Task: estimate the r2SCAN on HSE06 geometries result for N on O's site next to N on O's site in cubic Y2O3 (space group Ia-3) (charge +1, spin 1/2, about C2 symmetry, nucleus: Y with 5 O at 2.23 to 2.30 Å and 1 N at 2.46 Å, 2.46 Å from the atom with the most spin, mean of 4 alike) (remark: the isotropic part lacks core polarization).
Answer: isotropic hyperfine constant a of yttrium-89 -23.7 MHz and ⁸⁹Y uniaxial hyperfine constant (A∥ − a_iso)/2 -2.77 MHz

Q: What does PBEsol on HSE06 geometries give for Y substituting for Al next to an O vacancy defect in alpha-Al2O3 (space group #167) (charge -1, spin 1/2, about C1 symmetry, nucleus: Y with 7 O at 2.12 to 2.99 Å, part of the defect and with the most spin) (remark: hardly checked against measurements for such a metal; the orbital term is left out, and may be large; the isotropic part lacks core polarization)?
A: The isotropic hyperfine constant a of yttrium-89 is -4.45 MHz and the ⁸⁹Y uniaxial hyperfine constant (A∥ − a_iso)/2 is -8.58 MHz.